{"compound": "substitutional Ga on an Hf site near the amorphous HfO₂/amorphous InGaZn₄O₇ interface", "system": "1.2 Å into the amorphous HfO2 from interface 2, at a site bonded to 6 O, Fermi level at the VBM of amorphous InGaZn4O7, against α-Ga and hcp Hf", "method": "hybrid DFT (HSE06)", "remark": "one site in one model; a hybrid's energy for a metal is a doubtful reference; not checked against measurements", "E_form(q = +1) [eV]": 5.17, "E_form(q = 0) [eV]": 6.71}
{"compound": "V_O defect in amorphous In-Sn-Zn oxide, In/Sn/Zn = 3/1/2", "system": "mean of 5 O sites, each with 2 In + 2 Zn nearest neighbours, E_F = CBM, against ½O₂", "method": "hybrid DFT (HSE06)", "remark": "a learned potential made the glass; not checked against measurements", "E_form, charge state +2 [eV]": 2.00}